According to DD-r²SCAN, F on O's site next to interstitial H in monoclinic HfO2 (space group P21/c) (on the O site with 3 Hf neighbours at a mean 2.08 Å, net spin 1 μB at charge +1 and 0 μB at charge 0, in a metastable form at charge +1) (remark: one charge is never the lowest (negative U); one vibration describes it poorly; the host also self-traps holes; such values missed their lab check) has an emission width at 0 K (hole capture at charge 0) of 0.55 eV.